1. MgCd5Te6 (space group C222): PBEsol atomic volume 34.0 A^3/atom
2. Al4N3P (space group P3m1), under an applied pressure of 3 GPa: LDA atomic volume 12.0 A^3/atom
3. InGaAlSb3 (space group Imm2): PET-OMAD-S+D3(BJ) (machine-learned potential) atomic volume 29.6 A^3/atom
4. TiCo7 (space group Fm-3m): r2SCAN (remark: doubtful) atomic volume 11.3 A^3/atom